At the r2SCAN level, ScPtZn2 (Pmmn) shows an interband imaginary permittivity ε″ at 3 eV of 13 and an interband imaginary permittivity ε″ at 5 eV of 9.3.
According to r2SCAN, Ti2TaAl3 (Cmmm) has an interband imaginary permittivity ε″ at 3 eV of 15 and an interband imaginary permittivity ε″ at 5 eV of 8.6.